DFT results

[MN12-SX] Ca3V2O8 [R-3m, no. 166]: onset of the high-absorption region (α ≥ 10/μm) = 5.727 eV, R at 589 nm = 10.89 %, real refractive index (589 nm) = 1.985, Im(ñ) at 589 nm = 0.000, real refractive index (193 nm) = 2.076, Im(ñ) at 193 nm = 1.147; vs observed: Ca3V2O8 (R3c): refractive index 1.89 (single crystal)
[DD-RSH-CAM] SrGaNbO5 [C2/c, no. 15]: onset of the high-absorption region (α ≥ 10/μm) = 6.520 eV, R at 589 nm = 9.683 %, real refractive index (589 nm) = 1.903, Im(ñ) at 589 nm = 0.000, real refractive index (193 nm) = 2.686, Im(ñ) at 193 nm = 0.082
[EV93] Li4HfTi3Rh4Pb4 [P-43m, no. 215]: onset of the high-absorption region (α ≥ 10/μm) = 1.423 eV, R at 589 nm = 57.50 %, real refractive index (589 nm) = 4.895, Im(ñ) at 589 nm = 3.365, real refractive index (193 nm) = 1.262, Im(ñ) at 193 nm = 2.203
[BEEF-vdW] Tl2CdTiO4 [I-4, no. 82]: onset of the high-absorption region (α ≥ 10/μm) = 2.694 eV, R at 589 nm = 19.39 %, real refractive index (589 nm) = 2.573, Im(ñ) at 589 nm = 0.001, real refractive index (193 nm) = 1.873, Im(ñ) at 193 nm = 1.587
[r2SCAN meta-GGA] CsHg2TlSe4 [I222]: onset of the high-absorption region (α ≥ 10/μm) = 2.222 eV, real refractive index (193 nm) = 1.622, Im(ñ) at 193 nm = 1.306
[DFT (PBEsol)] YScGa6Al4N12 [C2, no. 5] (remark: doubtful: it relaxed to a cell whose proportions differ from the given one's by over 8%): onset of the high-absorption region (α ≥ 10/μm) = 3.632 eV, R at 589 nm = 19.79 %, real refractive index (589 nm) = 2.603, Im(ñ) at 589 nm = 0.000, real refractive index (193 nm) = 2.444, Im(ñ) at 193 nm = 1.894
[revPBE0] Ba4Sr4Cu3AgSb4 [P-43m, no. 215]: onset of the high-absorption region (α ≥ 10/μm) = 1.531 eV, R at 589 nm = 77.13 %, real refractive index (589 nm) = 1.489, Im(ñ) at 589 nm = 4.455, real refractive index (193 nm) = 1.303, Im(ñ) at 193 nm = 2.006
[LC-ωPBE] Au2CuAgS8 [P2, no. 3]: onset of the high-absorption region (α ≥ 10/μm) = 5.878 eV, R at 589 nm = 19.15 %, real refractive index (589 nm) = 2.556, Im(ñ) at 589 nm = 0.000, real refractive index (193 nm) = 4.105, Im(ñ) at 193 nm = 2.252
[r2SCAN meta-GGA] ThTlAuSeS2 [Cmcm, no. 63]: onset of the high-absorption region (α ≥ 10/μm) = 2.466 eV, R at 589 nm = 30.61 %, real refractive index (589 nm) = 3.476, Im(ñ) at 589 nm = 0.040, real refractive index (193 nm) = 1.781, Im(ñ) at 193 nm = 1.630
[r2SCAN meta-GGA] Cu2ZnGeS2Te2 [P1]: onset of the high-absorption region (α ≥ 10/μm) = 1.316 eV, R at 589 nm = 28.73 %, real refractive index (589 nm) = 3.074, Im(ñ) at 589 nm = 0.810, real refractive index (193 nm) = 2.039, Im(ñ) at 193 nm = 2.102
[DFT (PBEsol)] Sn3Pb3O8 [Pm, no. 6]: onset of the high-absorption region (α ≥ 10/μm) = 1.549 eV, R at 589 nm = 22.32 %, real refractive index (589 nm) = 2.589, Im(ñ) at 589 nm = 0.672, real refractive index (193 nm) = 1.838, Im(ñ) at 193 nm = 1.868
[DFT (PBEsol)] Ba2Cu3AgO4 [C2/m, no. 12]: onset of the high-absorption region (α ≥ 10/μm) = 2.320 eV, R at 589 nm = 25.46 %, real refractive index (589 nm) = 3.009, Im(ñ) at 589 nm = 0.273, real refractive index (193 nm) = 1.606, Im(ñ) at 193 nm = 1.242